First-principles data

With vdW-DF3-opt2, we obtain for CGe3Si2(100) (I-4m2) (hydrogen-terminated film, 3.7 Å thick) a conduction band minimum below the vacuum level of 3.70 eV.
Calculations on bismuth on the tin site in CdO3Sn (Pnma) (on 1 of 8 sublattice sites) with HSE yield a ΔE_sub of 3.34 eV.
Calculations on zirconium on the copper site in chalcopyrite CuGaS2 (on 1 of 8 sublattice sites) with r²SCAN (remark: doubtful: the moment doesn't fit the electron count, so bands are partly filled on this k-mesh) yield a net spin magnetic moment per cell of 1.667 μB and a largest atomic spin magnetic moment of 0.865 μB.
With HSE, we obtain for a free-standing 2D crystal of NbS3Te3W2 (Cm) (1L nanosheet) a computed energy gap of 0.00 eV.
Calculations on CoPdTi2 (P4/mmm) with EAM (force field) yield a Voigt–Reuss–Hill shear modulus of 36.36 GPa, a polycrystalline Young's modulus (Hill) of 100.1 GPa, a C11 of 176.4 GPa, a C12 of 92.18 GPa, a C13 of 135.0 GPa and a C33 of 156.5 GPa.
With vdW-DF-C09, we obtain for MoNb3W2 (P4mm) a N(E) within ~0.4 eV of E_F of 0.671 states/eV per atom.
With r²SCAN, we obtain for CrZn4(110) (I4/m) (12.6 Å thick film) a N(E) within ~0.2 eV of E_F of 0.295 states/eV per atom, a spin polarisation near the Fermi level of -14.37 % and a largest atomic spin magnetic moment of 3.684 μB.
Calculations on Ga2Si2Sr (P-3m1) with PET-OMat-S (machine-learned potential) (remark: without LO-TO splitting) yield an ω_max(Γ) of 275 cm^-1.